Computed values

formula & symmetry & case & theory & remark & result \\
\hline
KTlTe5 & Cm & V_K (q = 0), pure-element reservoirs, 28-atom supercell & r2SCAN & doubtful: it includes the strain energy of another functional's geometry & formation enthalpy 2.67 eV \\
NaAuPbSe2 & P2/c & - & r2SCAN & - & formation energy from the elements -0.70 eV/atom \\